{"formula": "strontium difluoride", "sg": "Fm3̄m", "case": "CaF2 prototype, tensile axis ∥ [110], all other σij = 0", "xc": "DFT (r2SCAN)", "remark": "past the first instability in r2SCAN", "shortest Sr-F distance (among the unstrained crystal's neighbours, at the highest stress) [Å]": 2.42, "longest Sr-F distance (among the unstrained crystal's neighbours, at the highest stress) [Å]": 2.90, "shortest F-F distance (among the unstrained crystal's neighbours, at the highest stress) [Å]": 2.74, "longest F-F distance (among the unstrained crystal's neighbours, at the highest stress) [Å]": 3.20}